6H-barium ruthenate, H on the O site (H_O) (site 1 of 2), 1/18 substitution; r2SCAN+rVV10; N(E) within ~0.4 eV of EF 0.609 states/eV per atom
ScFe₂Pt₉ [P4/mmm]; r2SCAN+rVV10 (remark: not the ground state); N(E) within ~0.4 eV of EF 0.677 states/eV per atom; spin polarization near the Fermi level -8.69 %; largest local magnetic moment (spin contribution) 3.636 μB
D019 Fe3Sn [P63/mmc], Si substituting for Sn, 16.7% Si; hybrid DFT (HSE06); N(E) within ~0.4 eV of EF 0.292 states/eV per atom; spin polarization near the Fermi level -22.14 %; total magnetic moment per cell 53.04 μB; largest local magnetic moment (spin contribution) 3.146 μB
Ni₆ZnSn [P-6m2]; DFT (r2SCAN); N(E) within ~0.4 eV of EF 0.830 states/eV per atom; spin polarization near the Fermi level -42.70 %; largest local magnetic moment (spin contribution) 0.313 μB
MoCrC2 [P-3m1], Ni substituting for Cr (site 1 of 2), 1 in 8; DFT (PBEsol); N(E) within ~0.4 eV of EF 0.510 states/eV per atom
Sc₃AsS [P2₁/m]; DFT (PBEsol); N(E) within ~0.4 eV of EF 0.710 states/eV per atom
TiNbCo₂Al₂ [Pm]; DFT (PBEsol); N(E) within ~0.4 eV of EF 0.690 states/eV per atom
Mg5La6Ag [Cmmm], neutral La vacancy (14-fold site), 36-atom cell; HSE12s; N(E) within ~0.4 eV of EF 0.913 states/eV per atom
ordered Sn₀.₄₃₇₅Si₀.₀₆₂₅Ge₀.₅ [Cm]; hybrid DFT (HSE06); N(E) within ~0.4 eV of EF 0.076 states/eV per atom
Ti₈Al₄C₃N [P2/m], neutral native N interstitial (Nᵢ), calculated in a cell of 32 atoms; SCAN+rVV10; N(E) within ~0.4 eV of EF 0.370 states/eV per atom
bcc tungsten, La substitutional (La_W), 1/32 substitution; optB88-vdW; N(E) within ~0.4 eV of EF 0.495 states/eV per atom
TiMnSb [Pnma]; r2SCAN+rVV10 (remark: doubtful); N(E) within ~0.4 eV of EF 0.475 states/eV per atom; spin polarization near the Fermi level -44.30 %; largest local magnetic moment (spin contribution) 3.474 μB
rock-salt zirconium mononitride, Ru on the Zr site (Ru_Zr), 3.7% Ru doping; mBEEF; N(E) within ~0.4 eV of EF 0.321 states/eV per atom
La₆GeP₂Te₃ [P-1]; N12; N(E) within ~0.4 eV of EF 0.556 states/eV per atom
Y6P5As [C2/m]; SCAN+rVV10; N(E) within ~0.4 eV of EF 0.077 states/eV per atom
CaCu₂O₃ [Pmmn], Ga on the Cu site (Ga_Cu), 1/16 substitution; hybrid DFT (HSE06); N(E) within ~0.4 eV of EF 0.193 states/eV per atom
La18Ir3Co2Ni [P-1]; DFT (r2SCAN); N(E) within ~0.4 eV of EF 1.120 states/eV per atom; alloy formation enthalpy from the R-3 parent compounds La₆IrCo and La₆IrNi -0.413 meV/atom
TiTa₅Al₂C₄ [P3m1], Ge on the Al site (Ge_Al) (next to 6 Al and 6 Ta), 1/8 substitution; DFT (r2SCAN); N(E) within ~0.4 eV of EF 0.272 states/eV per atom
ordered BaIn₃.₅Al₀.₅ [P-4m2], neutral Ba monovacancy (V_Ba), calculated in a cell of 30 atoms; r2SCAN+SOC; N(E) within ~0.4 eV of EF 0.293 states/eV per atom
Pt₇Ag₂ [P-31m], Ni on the Pt site (Ni_Pt) (next to 6 Ag and 6 Pt), 1/21 substitution; OFR2; N(E) within ~0.4 eV of EF 1.141 states/eV per atom; total magnetic moment per cell 0.000 μB; largest local magnetic moment (spin contribution) 0.000 μB
cubic titanium trialuminide, Cd on the Ti site (Cd_Ti), 25% Cd doping; DFT (PBEsol); N(E) within ~0.4 eV of EF 0.474 states/eV per atom
CaCuPd3Zn2 [Fmm2]; DFT (r2SCAN); N(E) within ~0.4 eV of EF 0.338 states/eV per atom; alloy formation enthalpy from the I4/mmm parent compounds CaCu₄Zn₂ and CaPd₄Zn₂ -35.07 meV/atom
Ti₄Ag₂Al₉Fe [Cm], near pair; rMS-RPBEl; N(E) within ~0.4 eV of EF 0.487 states/eV per atom; spin polarization near the Fermi level -4.60 %; total magnetic moment per cell 4.171 μB; largest local magnetic moment (spin contribution) 2.466 μB
MgFeIr₂ [P4/mmm]; MS1; N(E) within ~0.4 eV of EF 0.754 states/eV per atom; largest local magnetic moment (spin contribution) 2.454 μB